When CaGe2Br6 in P-31m is calculated with DFT (r2SCAN), the density is 3.98 g/cm³, the energy above competing phases is 58 meV/atom and the cohesive energy is 3.09 eV/atom. We ran DFT (r2SCAN) on Ba2SrGe2 in P21/c and found that its density is 4.71 g/cm³, its energy above competing phases is 24 meV/atom, its cohesive energy is 3.39 eV/atom and its states at Fermi level is 0.51 per eV per atom. We ran r2SCAN+U on Ni2O(AsO4) in C2/c and found that its density is 5.10 g/cm³ and its states at Fermi level is 0.073 per eV per atom. When BiSi2O4 in R-3m is calculated with r2SCAN+rVV10, the density is 3.76 g/cm³, the energy above competing phases is 142 meV/atom, the cohesive energy is 5.84 eV/atom and the states at Fermi level is 0.03 per eV per atom. When Fe3TaSe5 in Pm is calculated with r2SCAN+rVV10, the density is 6.28 g/cm³, the energy above competing phases is 41 meV/atom, the cohesive energy is 4.60 eV/atom and the states at Fermi level is 0.22 per eV per atom. We ran DFT (r2SCAN) on CaSn2Se4F2 in C2/m and found that its density is 4.31 g/cm³, its energy above competing phases is 251 meV/atom and its cohesive energy is 3.72 eV/atom. When Y4B3 in P-31m is calculated with DFT (r2SCAN), the density is 4.51 g/cm³, the energy above competing phases is 40 meV/atom, the cohesive energy is 5.37 eV/atom and the states at Fermi level is 0.48 per eV per atom. When ScAl2N3 in Imm2 is calculated with DFT (r2SCAN), the density is 3.59 g/cm³, the energy above competing phases is 50 meV/atom and the cohesive energy is 6.03 eV/atom. When Ag3ScGeO5 in Cm (spin polarization neglected) is calculated with DFT (r2SCAN), the density is 6.56 g/cm³ and the cohesive energy is 4.64 eV/atom. We ran DFT (r2SCAN) on La2CuSiN4 in P-1 and found that its density is 5.81 g/cm³, its energy above competing phases is 79 meV/atom and its cohesive energy is 5.62 eV/atom. When Mn2FeSn in P4/mmm is calculated with DFT (r2SCAN), the density is 7.71 g/cm³, the energy above competing phases is 56 meV/atom, the cohesive energy is 3.58 eV/atom and the states at Fermi level is 0.59 per eV per atom. When Cu3SnO5 in P21 is calculated with r2SCAN+rVV10, the density is 6.73 g/cm³, the energy above competing phases is 37 meV/atom and the cohesive energy is 4.49 eV/atom. We ran DFT (r2SCAN) on Sr12Co5FeGa6As6O18 in C222 and found that its density is 5.87 g/cm³, its cohesive energy is 4.87 eV/atom and its states at Fermi level is 0.117 per eV per atom. We ran DFT (r2SCAN) on La2Rh3C2 in P1 and found that its density is 8.62 g/cm³, its energy above competing phases is 56 meV/atom, its cohesive energy is 6.15 eV/atom and its states at Fermi level is 0.27 per eV per atom. When CaY4Zn5 in P4/mmm is calculated with DFT (r2SCAN), the density is 5.22 g/cm³, the energy above competing phases is 7 meV/atom, the cohesive energy is 2.95 eV/atom and the states at Fermi level is 0.81 per eV per atom. When TaSiO4 in C2/m is calculated with DFT (r2SCAN), the density is 5.27 g/cm³, the energy above competing phases is 105 meV/atom and the cohesive energy is 6.86 eV/atom. We ran r2SCAN+U+rVV10 on ZnNiSb2O5 in P-1 and found that its density is 5.94 g/cm³ and its energy above competing phases is 65 meV/atom. When MnV4Te4 in Cm is calculated with r2SCAN+rVV10, the density is 6.43 g/cm³, the energy above competing phases is 66 meV/atom and the cohesive energy is 4.21 eV/atom. When BiGaTiS5 in Pnma is calculated with r2SCAN+rVV10, the density is 4.46 g/cm³ and the cohesive energy is 4.14 eV/atom. We ran DFT (r2SCAN) on Sm2MoMn3Si4 in P-4m2 and found that its density is 6.37 g/cm³, its energy above competing phases is 10 meV/atom and its states at Fermi level is 0.63 per eV per atom. We ran vdW-DF3-opt2 on hexagonal Bi2Ge2Te5 in P-3m1 and found that its density is 7.10 g/cm³, its energy above competing phases is 31 meV/atom and its states at Fermi level is 0.09 per eV per atom. Experiment gives it a density of 7.244 g/cm³ (trigonal, calculated from lattice parameters). When Cs5CuGe2S8 in Immm is calculated with DFT (r2SCAN), the density is 3.23 g/cm³, the energy above competing phases is 54 meV/atom and the cohesive energy is 3.42 eV/atom. When Cu3Sb in Fm-3m is calculated with r2SCAN+rVV10, the density is 8.97 g/cm³, the cohesive energy is 3.59 eV/atom and the states at Fermi level is 0.254 per eV per atom. When CaIrO3F in Pca21 is calculated with DFT (r2SCAN), the density is 6.74 g/cm³, the energy above competing phases is 34 meV/atom and the cohesive energy is 5.19 eV/atom.